DFT results

Task: estimate the r²SCAN result for a neutral native barium interstitial in monoclinic Ba4SbS2 (P2_1/m) (cell size N_atoms = 28).
Answer: maximum change in position of a host atom 1.602 angstrom

Q: What does r²SCAN give for a neutral H interstitial in CdZn4SSe4 (I-4m2) (30-atom cell)?
A: The maximum change in position of a host atom is 0.541 angstrom.

Q: What does r²SCAN give for a neutral native gallium interstitial in tetragonal Ga4Pt3IrLa2 (P-4m2) (cell size N_atoms = 30)?
A: The maximum change in position of a host atom is 2.288 angstrom.

Task: estimate the r²SCAN result for neutral boron in an interstitial position in cubic InPtBa2O6 (Fm-3m) (cell size N_atoms = 30).
Answer: maximum change in position of a host atom 0.572 angstrom

Q: What does r²SCAN give for neutral carbon in an interstitial position in tetragonal Sn3Yb5 (I4/mcm) (cell size N_atoms = 32)?
A: The maximum change in position of a host atom is 0.172 angstrom.

Q: What does r²SCAN give for a neutral H interstitial in MgPt2Zn2Ga2 (R-3m) (28-atom cell)?
A: The maximum change in position of a host atom is 0.448 angstrom.

Task: estimate the r²SCAN result for a neutral native oxygen interstitial in rhombohedral Ga2CaAs2O7 (R32) (cell size N_atoms = 36).
Answer: maximum change in position of a host atom 0.336 angstrom

Q: What does r²SCAN give for a neutral Mn interstitial in FrMnO6At (P312) (27-atom cell) (remark: not the ground state)?
A: The maximum change in position of a host atom is 0.467 angstrom.

Task: estimate the r²SCAN result for neutral antimony on the titanium site in trigonal NiTi3Zr3Sb2 (P31m) (cell size N_atoms = 27).
Answer: maximum change in position of a host atom 0.254 angstrom

Task: estimate the r²SCAN result for a neutral native oxygen interstitial in rhombohedral TaCa3O6 (R-3) (cell size N_atoms = 40).
Answer: maximum change in position of a host atom 0.596 angstrom

Q: What does PBEsol give for a neutral K interstitial in KMnSbI6 (P312) (27-atom cell)?
A: The maximum change in position of a host atom is 0.269 angstrom.

Task: estimate the r²SCAN result for a neutral Li interstitial in VOF (P41212) (24-atom cell).
Answer: maximum change in position of a host atom 0.182 angstrom

Task: estimate the HSE06 result for a neutral native oxygen interstitial in rhombohedral IrY6O12 (R-3) (cell size N_atoms = 38).
Answer: maximum change in position of a host atom 0.305 angstrom

Task: estimate the r²SCAN result for a neutral H interstitial in Au8Cu3 (C2/m) (33-atom cell).
Answer: maximum change in position of a host atom 0.166 angstrom

Task: estimate the r²SCAN result for neutral lithium in an interstitial position in orthorhombic Hg2RbF5 (Immm) (cell size N_atoms = 32).
Answer: maximum change in position of a host atom 0.279 angstrom

Task: estimate the r²SCAN result for a neutral native cobalt interstitial in tetragonal In5CoYb (P4/mmm) (cell size N_atoms = 28).
Answer: maximum change in position of a host atom 0.064 angstrom

Q: What does r²SCAN give for neutral lithium in an interstitial position in orthorhombic ordered ZnSe0.4Te0.6 (Imm2) (cell size N_atoms = 30)?
A: The maximum change in position of a host atom is 0.131 angstrom.

Task: estimate the r²SCAN result for a neutral aluminum vacancy (site 1 of 6) in monoclinic Al6Ni3NbTa2 (Cm) (cell size N_atoms = 36).
Answer: maximum change in position of a host atom 0.162 angstrom

Q: What does r2SCAN+rVV10 give for a neutral native molybdenum interstitial in orthorhombic Mo2TiWSe8 (Pmm2) (cell size N_atoms = 24)?
A: The maximum change in position of a host atom is 2.087 angstrom.

Q: What does r²SCAN give for a neutral S interstitial in CdZn7S7Se (Pm) (32-atom cell)?
A: The maximum change in position of a host atom is 1.304 angstrom.

Q: What does r²SCAN give for a neutral native fluorine interstitial in trigonal RuLiF6 (P312) (cell size N_atoms = 24)?
A: The maximum change in position of a host atom is 0.854 angstrom.

Task: estimate the r²SCAN result for a neutral oxygen vacancy (next to 1 Sn) in cubic Sn3SrBa4O12 (Im-3m) (cell size N_atoms = 40).
Answer: maximum change in position of a host atom 0.283 angstrom

Task: estimate the r²SCAN result for a neutral Ga interstitial in GaAl4P4As (Cm) (30-atom cell).
Answer: maximum change in position of a host atom 0.240 angstrom

Q: What does r²SCAN give for a neutral native cobalt interstitial in trigonal CoZr6As2 (P31m) (cell size N_atoms = 27)?
A: The maximum change in position of a host atom is 0.437 angstrom.

Q: What does r²SCAN give for a neutral Pd interstitial in Pd5Bi2 (P-1) (28-atom cell)?
A: The maximum change in position of a host atom is 0.374 angstrom.

Q: What does r²SCAN give for a neutral native aluminum interstitial in tetragonal Al4Ga3AgCa2 (P-4m2) (cell size N_atoms = 30)?
A: The maximum change in position of a host atom is 2.114 angstrom.

Task: estimate the r²SCAN result for a neutral O interstitial in YRhPtSi2 (I-4m2) (25-atom cell).
Answer: maximum change in position of a host atom 0.420 angstrom

Q: What does r²SCAN give for neutral oxygen in an interstitial position in trigonal AlYSi (P31m) (cell size N_atoms = 27)?
A: The maximum change in position of a host atom is 0.275 angstrom.

Q: What does r2SCAN+D3(BJ) give for neutral hydrogen in an interstitial position in trigonal TaZr2Hf2S10 (P-3m1) (cell size N_atoms = 45)?
A: The maximum change in position of a host atom is 0.120 angstrom.

Q: What does r²SCAN give for a neutral Cl vacancy (site 1 of 2) in KCaCl3 (Cmcm) (30-atom cell)?
A: The maximum change in position of a host atom is 0.099 angstrom.

Task: estimate the r²SCAN result for neutral hydrogen in an interstitial position in alpha-NbO2 (I4_1/a) (cell size N_atoms = 48).
Answer: maximum change in position of a host atom 0.400 angstrom

Q: What does r²SCAN give for a neutral native palladium interstitial in trigonal Pd6S (P-31c) (cell size N_atoms = 42)?
A: The maximum change in position of a host atom is 0.408 angstrom.